DFT results

oxygen interstitial close to the amorphous HfO₂/amorphous Al₂O₃ interface (z = 0.9 Å into a-Al₂O₃ (z = 0 at interface 2), nearest bonded atoms 2 O at q = +2, 2 Al and 2 Hf at q = -2) was studied in hybrid DFT (HSE06) (remark: one site in one model; a metastable level; includes a wider rearrangement of the stack; the defect moves or rebonds away from this site; not converged with the cell's size; this method missed its lab check; includes rebonding), where its vertical transition level relative to the a-HfO₂ valence band maximum, q = 0 → -1 equals 5.60 eV, its lattice relaxation energy following the vertical 0 → -1 transition equals 3.68 eV and its mass-weighted atomic displacement on charge capture or emission, ΔQ (0/-1) equals 5.2 amu^½ Å.